Compound	Functional	Remark	Electronic permittivity of the film along the normal
cubic SrF₂(111)/hexagonal Ru(0001) stack	r2SCAN+rVV10	this method missed its lab check	2.18
orthorhombic SrHfO₃(001)/WSe₂ monolayer stack	r2SCAN+rVV10	this method missed its lab check	4.13
tetragonal LaOCl(001)/body-centered cubic Nb(110) stack	r2SCAN+rVV10	carriers leaked into the film; this method missed its lab check	3.95
I41/amd HfSiO4(101) on Im-3m W(110)	r2SCAN+rVV10	this method missed its lab check	3.77
cubic HfO₂(111) (distorted by relaxation)/tetragonal Mo₂N(001) stack	r2SCAN+rVV10	this method missed its lab check	4.87
trigonal Mg(OH)₂(0001)/MoS₂ monolayer stack	r2SCAN+rVV10	this method missed its lab check	2.55
trigonal Ca(OH)₂(0001)/hexagonal Ru(0001) stack	r2SCAN+rVV10	this method missed its lab check	2.49
rhombohedral YOF(011̄2)/face-centered cubic Ag(111) stack	r2SCAN+rVV10	this method missed its lab check	3.31
trigonal Si₃N₄(101̄0)/α-Al(110) stack, which rearranged	r2SCAN+rVV10	this method missed its lab check	4.07
Pca21 HfO2(100) on Im-3m W(100)	r2SCAN+rVV10	this method missed its lab check	4.63
tetragonal LaOBr(001)/cubic RuAl(100) stack	r2SCAN+rVV10	this method missed its lab check	4.27
Ia-3 Y2O3(110) on Pm-3m RuAl(110)	r2SCAN+rVV10	this method missed its lab check	3.78
orthorhombic AlGaN₂(100)/fcc Cu(110) stack	r2SCAN+rVV10	this method missed its lab check	4.77
SiO₂(001) [I4̄2d] (distorted by relaxation)/tetragonal WSi₂(001) stack	r2SCAN+rVV10	this method missed its lab check	2.25
Pca21 ZrO2(100) on Im-3m W(100)	r2SCAN+rVV10	this method missed its lab check	4.90
orthorhombic AlGaN₂(100)/tetragonal TiAl(101) stack	r2SCAN+rVV10	this method missed its lab check	4.76
HfO₂(010) [Pbca]/cubic TaC(100) stack	r2SCAN+rVV10	this method missed its lab check	4.88
zircon-type HfSiO₄(101)/cubic CoSi₂(110) stack	r2SCAN+rVV10	this method missed its lab check	3.77
Pn-3m SiC2N4(100), distorted by relaxation, on I4/mmm WSi2(001)	r2SCAN+rVV10	this method missed its lab check	2.40
Pnma SrZrO3(010) on Fm-3m Ag(100)	r2SCAN+rVV10	this method missed its lab check	4.25
hexagonal BeO(112̄0)/cubic TaC(100) stack	r2SCAN+rVV10	this method missed its lab check	2.95
Pnma CaZrO3(010) on Fm-3m Au(100)	r2SCAN+rVV10	this method missed its lab check	4.23
rhombohedral YOF(011̄2)/tetragonal Mo₂N(101) stack, which rearranged	r2SCAN+rVV10	this method missed its lab check	3.31
SiO₂(100) [I4̄2d]/tetragonal TiAl(101) stack	r2SCAN+rVV10	this method missed its lab check	2.19
monoclinic ZrO₂(111̄)/body-centered cubic Nb(100) stack	r2SCAN+rVV10	this method missed its lab check	4.83
cubic BaF₂(111)/hexagonal WC(101̄1) stack	r2SCAN+rVV10	this method missed its lab check	2.30
Fm-3m HfO2(111) on monolayer HfS2	r2SCAN+rVV10	this method missed its lab check	4.93
rhombohedral LiTaO₃(112̄0)/CaF2-type NiSi₂(110) stack	r2SCAN+rVV10	carriers leaked into the film; this method missed its lab check	4.70
cubic SrTiO₃(100)/hexagonal WN(101̄0) stack	r2SCAN+rVV10	carriers leaked into the film; this method missed its lab check	5.63
trigonal SiO₂(101̄0)/α-Al(111) stack	r2SCAN+rVV10	this method missed its lab check	2.43
orthorhombic perovskite YScO₃(001)/cubic NiAl(110) stack	r2SCAN+rVV10	this method missed its lab check	4.43
B1 MgO(100)/cubic Ir(100) stack	r2SCAN+rVV10	this method missed its lab check	3.02